Calculated properties

[PET-OMAD-S (machine-learned potential)] Ta2Ge (space group I4/mcm): isotropic shear modulus μ (Hill approximation) = 91.80 GPa, Young's modulus E in the Hill approximation = 238.2 GPa, C11 = 300.9 GPa, C12 = 160.3 GPa, C13 = 143.2 GPa, C33 = 274.5 GPa
[PBEsol] rhombohedral K₃YI₆ (space group R3̄, #148) (remark: doubtful): CBM effective mass = 2.67 m₀
[PET-OMAD-S+D3(BJ) (machine-learned potential)] TiSe2Cl2 (space group P-1): isotropic shear modulus μ (Hill approximation) = 20.99 GPa, Young's modulus E in the Hill approximation = 52.37 GPa, isotropic Poisson ratio (VRH) = 0.247
[MACE-MPA-0 (machine-learned potential)] orthorhombic La₂PtCu (space group Amm2, #38), (100) plane strained biaxially by -3.6% (remark: without LO-TO splitting): highest phonon wavenumber at q = 0 (without LO–TO splitting) = 129 1/cm
[r2SCAN] tetragonal VTiSi (space group I4/mmm, #139): ρ(300 K) = 38.0 micro-ohm cm
[PBEsol] tetragonal Fr₂NbSeI₅ (space group I4mm, #107): lowest q = 0 optical phonon frequency ν_opt (minus sign if imaginary) = 24.94 1/cm
[LDA] CsCl-type FeAl: net magnetic moment μ = 0.33 Bohr magnetons per atom
[HSE06] SbTe2Se3 (space group Pm) (remark: doubtful: it relaxed to a cell whose proportions differ from the given one's by over 8%): volume per atom = 29.2 Å3/atom
[SevenNet-l3i5 (machine-learned potential)] monoclinic Cs₂KPdCl₅F (space group Cm, #8), at the lattice parameters of Rb₂KPdCl₅F (remark: without LO-TO splitting): highest phonon wavenumber at q = 0 (without LO–TO splitting) = 432 1/cm
[HSE06] tetragonal Cs₂K₂Mg₄SbAs₃ (space group I4mm, #107): formation enthalpy = -0.73 eV atom⁻¹
[rVV10] YInS3 (space group Cmc21): lowest q = 0 optical phonon frequency ν_opt (minus sign if imaginary) = 38.88 1/cm
[LDA] NaGeH3 (space group P21/m): formation enthalpy = -0.14 eV atom⁻¹
[HSE03+SOC] rhombohedral Sc₂TiN₂ (space group R3̄m, #166), at the lattice parameters of Sc₂ZrN₂: electronic density of states near the Fermi level (within about 0.2 eV) = 0.370 states/eV per atom
[LDA] A15 V3Ir (space group Pm-3n), +2.25% shear strain between [001] and [110]: electronic density of states near the Fermi level (within about 0.2 eV) = 0.675 states/eV per atom, energy difference ΔE with respect to the unstrained lattice = 2.266 meV per atom, shear stress = 2.496 GPa
[PET-OMat-S (machine-learned potential)] tetragonal LuZr₄ (space group I4/m, #87): volume per atom = 24.1 Å3/atom
[HSE06] tetragonal PtNi₂Zn (space group I4̄m2, #119): calculated Eg = 0.00 eV
[PBEsol] tetragonal HfTiNbC₃ (space group I4mm, #107) (remark: without LO-TO splitting): highest phonon wavenumber at q = 0 (without LO–TO splitting) = 697 1/cm
[PBEsol] cubic Rh₂CuSi (space group Fm3̄m, #225): ρ(300 K) = 5.8 micro-ohm cm
[rVV10] BiSbSSe2 (space group P3m1): formation enthalpy = -0.36 eV atom⁻¹
[HSEsol] 3R delafossite YCuO₂, under +4.5% shear between [112̄0] and [11̄00]: calculated minimum direct band gap = 3.990 eV
[r2SCAN] rhombohedral MnCo₄Ga₃ (space group R3̄m, #166): lattice parameter a = 4.034 Å, cell length c = 19.81 Å, volumetric mass density = 8.919 g cm⁻³, avg. NN distance rNN = 2.450 Å
[rSCAN] tetragonal RuRhPt₂ (space group P4/mmm, #123): electronic density of states near the Fermi level (within about 0.2 eV) = 1.539 states/eV per atom, mean Fermi velocity ⟨vF⟩ = 3.543 10⁵ m/s
[PET-OMat-S+D3(BJ) (machine-learned potential)] skippenite (Bi₂Se₂Te), (0001) plane strained biaxially by -1.5%: lowest q = 0 optical phonon frequency ν_opt (minus sign if imaginary) = 43.95 1/cm
[PBEsol] Ta3V3N4 (space group P4mm) (remark: without LO-TO splitting): highest phonon wavenumber at q = 0 (without LO–TO splitting) = 686 1/cm
[PBEsol+DMFT] Pd2RhAl3 (space group P-3m1): long-time d-shell moment in the paramagnet (maximum over sites) = 0.064 Bohr magnetons, highest instantaneous on-site magnetic moment of the d electrons = 1.089 Bohr magnetons, quasiparticle mass enhancement factor m*/mb = 1.037
[r2SCAN] Sc2AlGaN4 (space group C2/m): volumetric mass density = 4.990 g cm⁻³, avg. NN distance rNN = 2.126 Å, lattice parameter a = 10.02 Å, cell parameter along the b axis = 3.075 Å, cell length c = 5.326 Å, lattice angle β of the conventional cell = 100.3 deg
[HSE06] monoclinic NaNiO₂ (space group P2₁/c, #14): net magnetic moment μ = 0.25 Bohr magnetons per atom
[PBEsol] tetragonal LaRu₂GeSi (space group I4mm, #107), at the lattice parameters of LaCo₂GeSi: ρ(300 K) = 18.8 micro-ohm cm
[r2SCAN] CsMgCuSe2 (space group Cmme): formation enthalpy = -1.12 eV atom⁻¹
[SOGGA11] cubic MgHfIr₂ (space group Fm3̄m, #225): volume per atom = 16.3 Å3/atom
[vdW-DF2] tetragonal RhAg₂ (space group I4/mmm, #139): electronic density of states near the Fermi level (within about 0.2 eV) = 0.985 states/eV per atom, mean Fermi velocity ⟨vF⟩ = 3.685 10⁵ m/s, spin polarisation in the vicinity of the Fermi level = -45.54 %, highest spin magnetic moment among all atomic sites = 0.673 Bohr magnetons
[HSE12s] trigonal Sr₂SnSe₃ (space group P3̄m1, #164): calculated Eg = 1.91 eV